{"formula": "monoclinic TiTeS", "sg": "P21/m", "xc": "r²SCAN+rVV10", "DOS at the Fermi level (SOC included) [per eV per atom]": 0.24}
{"formula": "trigonal Ir12Ca2P7", "sg": "P-3", "xc": "DFT-r2SCAN", "DOS at the Fermi level (SOC included) [per eV per atom]": 0.48, "E_coh (SOC) [eV per atom]": 5.62}
{"formula": "orthorhombic RhPd2Te2", "sg": "Ibam", "xc": "DFT-r2SCAN", "DOS at the Fermi level (SOC included) [per eV per atom]": 0.34}
{"formula": "monoclinic SnAu4Sb2", "sg": "C2/c", "xc": "DFT-r2SCAN", "DOS at the Fermi level (SOC included) [per eV per atom]": 0.32}
{"formula": "cubic PdGeTe", "sg": "F-43m", "xc": "DFT-r2SCAN", "DOS at the Fermi level (SOC included) [per eV per atom]": 0.13}
{"formula": "monoclinic CuPt3Si5", "sg": "C2/c", "xc": "DFT-r2SCAN", "DOS at the Fermi level (SOC included) [per eV per atom]": 0.26, "E_coh (SOC) [eV per atom]": 5.18}
{"formula": "monoclinic Cu2PtTi", "sg": "P21/m", "xc": "DFT-r2SCAN", "DOS at the Fermi level (SOC included) [per eV per atom]": 0.63, "E_coh (SOC) [eV per atom]": 4.86}
{"formula": "Pd5Au6Zn", "sg": "Cmmm", "xc": "DFT-r2SCAN", "DOS at the Fermi level (SOC included) [per eV per atom]": 0.38}
{"formula": "cubic AuAgMg3", "sg": "Pm-3m", "xc": "DFT-r2SCAN", "DOS at the Fermi level (SOC included) [per eV per atom]": 0.33}
{"formula": "orthorhombic VFeTe4", "sg": "Pmn21", "xc": "r²SCAN+rVV10", "DOS at the Fermi level (SOC included) [per eV per atom]": 0.40}
{"formula": "orthorhombic BiIn5Mg6", "sg": "Cmmm", "xc": "DFT-r2SCAN", "DOS at the Fermi level (SOC included) [per eV per atom]": 0.38}
{"formula": "tetragonal GaIrMnV", "sg": "I-4m2", "xc": "DFT-r2SCAN", "DOS at the Fermi level (SOC included) [per eV per atom]": 0.57}
{"formula": "hexagonal Pt3Mg2Y3", "sg": "P63/mcm", "xc": "DFT-r2SCAN", "DOS at the Fermi level (SOC included) [per eV per atom]": 0.67, "E_coh (SOC) [eV per atom]": 4.93}
{"formula": "orthorhombic NpPtCsS3", "sg": "Cmcm", "xc": "r²SCAN+rVV10", "DOS at the Fermi level (SOC included) [per eV per atom]": 0.38}
{"formula": "tetragonal ZnAuRhTa", "sg": "P4mm", "xc": "DFT-r2SCAN", "DOS at the Fermi level (SOC included) [per eV per atom]": 0.41}
{"formula": "hexagonal BiNi2Te", "sg": "P-6m2", "xc": "DFT-r2SCAN", "DOS at the Fermi level (SOC included) [per eV per atom]": 0.65}